Simulation summary

Within DFT-PBE, Nb substituting for Zr in ZrO2 (zirconium oxide) in Pca21, no. 29 (with 25% niobium) is found to have a total spin moment m_s of the cell of 1 μB and a maximum atom-resolved spin moment of 0.394 μB.

Within DFT (r2SCAN), neutral antisite In on the As sublattice (next to 4 Ga) in In3Ga4As3Sb4 in Cm, no. 8 (42-atom host supercell) (remark: doubtful: the moment doesn't fit the electron count, so bands are partly filled on this k-mesh) is found to have a total spin moment m_s of the cell of 0.941 μB and a maximum atom-resolved spin moment of 0.087 μB.

N on a lattice site in a sheet of C (carbon) (1/32 substitution) was studied in DFT-PBEsol (remark: doubtful: the moment doesn't fit the electron count, so bands are partly filled on this k-mesh), where its total spin moment m_s of the cell equals 0.556 μB and its maximum atom-resolved spin moment equals 0.036 μB.

Within r2SCANh, Zn substituting for Al (site 3 of 3) in InAlSe2 in Cm (16.7% Zn) is found to have a total spin moment m_s of the cell of 1 μB and a maximum atom-resolved spin moment of 0.110 μB.

A neutral Ce vacancy in CeAgZnAs2 in P3m1, no. 156 (30-atom host supercell) was studied in DFT-PBE, where its total spin moment m_s of the cell equals 2 μB and its maximum atom-resolved spin moment equals 0.709 μB.

Within DFT-PBEsol, Nb substituting for Ti (site 1 of 2) in HfTi3O8 in P2/m, no. 10 (1/6 substitution) (remark: doubtful: the moment doesn't fit the electron count, so bands are partly filled on this k-mesh) is found to have a total spin moment m_s of the cell of 0.527 μB and a maximum atom-resolved spin moment of 0.123 μB.

Within DFT (LDA), a neutral Si vacancy in SnSiO4 in P-421m (24-atom cell) (remark: doubtful: the moment doesn't fit the electron count, so bands are partly filled on this k-mesh) is found to have a total spin moment m_s of the cell of 2.602 μB and a maximum atom-resolved spin moment of 0.510 μB.

A neutral Ge interstitial in GeBi4Te7 in P-3m1 (36-atom cell) was studied in rev-vdW-DF2, where its total spin moment m_s of the cell equals 0.049 μB and its maximum atom-resolved spin moment equals 0.003 μB.

N substituting for O (2-fold site) in molybdic oxide-II in P21/m, no. 11 (with 4.17% nitrogen) was studied in rev-vdW-DF2, where its total spin moment m_s of the cell equals 1 μB and its maximum atom-resolved spin moment equals 0.497 μB.

Ga substituting for Si (site 1 of 7) in 21R-carborundum (with 14.3% gallium) was studied in WC (remark: doubtful), where its total spin moment m_s of the cell equals 0.135 μB and its maximum atom-resolved spin moment equals 0.079 μB.

Within DFT-PBEsol, F substituting for O in NiO (nickel monoxide) in R-3m, no. 166 (1/14 substitution) (remark: doubtful) is found to have a total spin moment m_s of the cell of 0.001 μB and a maximum atom-resolved spin moment of 1.254 μB.

Te substituting for Br in Cs2IBr in P4/mmm, no. 123 (1/8 substitution) was studied in DFT (LDA), where its total spin moment m_s of the cell equals 1 μB and its maximum atom-resolved spin moment equals 0.713 μB.